| Crystal | System | Theory | Remark | Result |
|---|---|---|---|---|
| non-crystalline InGaZnO₄ formed by cooling at 270 kelvin per picosecond | O atom (bonded to 1 In, 1 Ga and 2 Zn; 3.71 Å from the defect) at interstitial H (charge -1; as a hydroxyl; nearest metals Ga at 2.3 Å, Ga at 2.6 Å, In at 2.9 Å, Ga at 2.9 Å and Zn at 3.0 Å) | HSE06 on r²SCAN geometries | such values missed their lab check; a learned potential made the glass; metals trap two of the electrons, and in HSE06 such forms are almost never as stable as charge +1; includes a lasting rearrangement of the glass | oxygen-17 quadrupolar coupling C_Q 3.44 MHz |
| amorphous In-Ga-Zn oxide (In:Ga:Zn = 4:2:3) | O atom (bonded to 3 In at 2.09 to 2.15 Å) (the higher in coupling of 2 such), defect-free, quenched sample 3 | r²SCAN with semicore states | such values missed their lab check; a learned potential made the glass | oxygen-17 quadrupolar coupling C_Q 5.49 MHz |
| a-InGaZnO (In:Ga:Zn = 1:2:1) | O atom (bonded to 2 Ga and 2 Zn; 2.99 Å from the defect) at interstitial H (charge -1; as a hydroxyl; nearest metals Ga at 2.5 Å, Ga at 2.6 Å, Ga at 2.9 Å, Ga at 3.0 Å and Zn at 3.2 Å) | r2SCAN meta-GGA | such values missed their lab check; a learned potential made the glass; metals trap two of the electrons, and in HSE06 such forms are almost never as stable as charge +1 | oxygen-17 quadrupolar coupling C_Q 3.11 MHz; quadrupolar asymmetry parameter η_Q 0.52 |
| a-InGaZnO (In:Ga:Zn = 3:2:1) | O atom (bonded to 1 In and 2 Ga; 3.03 Å from the defect) at an O vacancy holding one H (charge +1; as H on metal; the missing O was bonded to 3 In and 1 Ga; nearest metals Ga at 2.1 Å, In at 2.2 Å, In at 2.3 Å, In at 2.6 Å and Zn at 3.6 Å) | r2SCAN meta-GGA | such values missed their lab check; a learned potential made the glass | oxygen-17 quadrupolar coupling C_Q 6.22 MHz; quadrupolar asymmetry parameter η_Q 0.67 |
| a-InGaZnO (In:Ga:Zn = 3:1:1) | O atom (bonded to 4 In; 3.29 Å from the defect) at interstitial H (charge -1; as a hydroxyl; nearest metals In at 2.6 Å, In at 2.6 Å, In at 3.2 Å, Ga at 3.3 Å and Zn at 3.7 Å) | LAK on r²SCAN geometries | such values missed their lab check; a learned potential made the glass; metals trap two of the electrons, and in HSE06 such forms are almost never as stable as charge +1 | oxygen-17 quadrupolar coupling C_Q 1.73 MHz |
| a-InGaZnO (In:Ga:Zn = 1:3:2) | O atom (of a hydroxyl; neighbours Ga at 1.99 Å (which has 5 O), Ga at 2.00 Å (4 O), In at 2.44 Å (6 O); H at 0.970 Å; 0.97 Å from the defect) at interstitial H (charge +1; as a hydroxyl; nearest metals Ga at 2.5 Å, Ga at 2.6 Å, In at 2.9 Å, In at 3.3 Å and Zn at 3.5 Å) | HSE06 on r²SCAN geometries | such values missed their lab check; a learned potential made the glass | oxygen-17 quadrupolar coupling C_Q -6.53 MHz; quadrupolar asymmetry parameter η_Q 0.34 |
| a-InGaZnO (In:Ga:Zn = 1:3:6) | O atom (bonded to 2 Ga and 2 Zn at 1.99 to 2.05 Å), quenched, defect-free, sample ID 4 | HSE06 on r²SCAN geometries | such values missed their lab check; a learned potential made the glass | oxygen-17 quadrupolar coupling C_Q 3.73 MHz |
| amorphous Ga-Zn mixed oxide with a molar Ga-to-Zn ratio of 1:2 | O atom (bonded to 2 Ga and 2 Zn at 1.89 to 2.45 Å), quenched, defect-free, sample ID 1 | r²SCAN with semicore states | such values missed their lab check; a learned potential made the glass | oxygen-17 quadrupolar coupling C_Q 4.31 MHz |
| amorphous In-Ga oxide (In:Ga = 2:1) | O atom (bonded to 2 In and 1 Ga at 1.84 to 2.16 Å), defect-free, quenched sample 1 | r2SCAN meta-GGA | such values missed their lab check; a learned potential made the glass | oxygen-17 quadrupolar coupling C_Q 5.38 MHz; quadrupolar asymmetry parameter η_Q 0.61 |
| amorphous In-Zn mixed oxide with a molar In-to-Zn ratio of 1:2 | O atom (bonded to 1 In and 3 Zn; 2.88 Å from the defect) at an O vacancy (charge +2; the missing O was bonded to 1 In and 3 Zn; nearest metals Zn at 2.0 Å, Zn at 2.2 Å, In at 2.4 Å, Zn at 2.7 Å and Zn at 3.3 Å) | LAK on r²SCAN geometries | such values missed their lab check; a learned potential made the glass; includes a lasting rearrangement of the glass | oxygen-17 quadrupolar coupling C_Q -2.18 MHz |
| amorphous In-Ga-Zn oxide (In:Ga:Zn = 2:1:1) | O atom (bonded to 2 In and 2 Zn; 3.83 Å from the defect) at interstitial H (charge -1; as H on metal; nearest metals Zn at 1.6 Å, In at 2.0 Å, In at 2.4 Å, Zn at 2.8 Å and Ga at 3.7 Å) | r2SCAN meta-GGA | such values missed their lab check; a learned potential made the glass; usually not the lowest form at this charge; includes a lasting rearrangement of the glass | oxygen-17 quadrupolar coupling C_Q -2.63 MHz; quadrupolar asymmetry parameter η_Q 0.42 |
| a-InGaZnO (In:Ga:Zn = 2:1:2) | O atom (bonded to 1 In, 1 Ga and 1 Zn; 3.94 Å from the defect) at an O vacancy (charge +2; the missing O was bonded to 3 In; nearest metals In at 2.2 Å, In at 2.9 Å, In at 3.0 Å, Zn at 3.1 Å and Ga at 3.6 Å) | r2SCAN meta-GGA | such values missed their lab check; a learned potential made the glass | oxygen-17 quadrupolar coupling C_Q 5.94 MHz; quadrupolar asymmetry parameter η_Q 0.33 |